Calculated properties

When P4/mcc TaTe4(100) on Fm-3m RbCl(100) is calculated with r2SCAN+rVV10 (remark: this method failed a lab check: work of separation), the work of separation per unit area is 0.20 J/m2.
We ran DFT (r2SCAN) on Co_Ti at the C54-TiSi2(311)/Si(111) interface (1.3 x 10^14 cm^-2) (remark: another sort of site lies lower; the contact is strongly strained; an idealized interface; this method failed its lab check) and found that its dopant segregation energy, C54 TiSi2 bulk to interface is -1.66 eV.